Computed values

Formula	Symmetry	Functional	Remark	Enthalpy of formation [eV atom⁻¹]	experiment
As3MoTaW	R3, No. 146	PET-OMat-S (machine-learned potential)	-	-0.18	-
AlTe (aluminium monotelluride)	F-43m, No. 216	DFT-LDA	-	0.13	-
HfIrSi2	Pmn21	DFT (PBEsol)	-	-0.71	-
BrF2Rb	R-3m, No. 166	vdW-DF-cx	-	-2.16	-
AgAuS2	C2/m, No. 12	DFT (PBEsol)	-	-0.08	-
MoTa2W4	R-3m, No. 166	r2SCAN+SOC	-	-0.12	-
AuCrTe4	P2/m, No. 10	DFT (PBEsol)	not the ground state	-0.11	-
AsCa2LiO	P4/mmm, No. 123	r2SCAN+D3(BJ)	-	-2.04	-
ordered EuAg3Al0.5Ga1.5	P-6m2, No. 187	r2SCAN meta-GGA	-	-0.25	-
ordered Hg0.25Zn0.75S	P3m1, No. 156	r2SCAN meta-GGA	-	-0.78	-
Ba3HfO9SnTi	P3m1, No. 156	r2SCAN meta-GGA	-	-3.18	-
AlO3Y	P2_1/m, No. 11	N12	doubtful: it includes the strain energy of another functional's geometry	-2.78	AlO3Y (perovskite, Pnma): formation enthalpy -3.7589 eV/atom (298 K)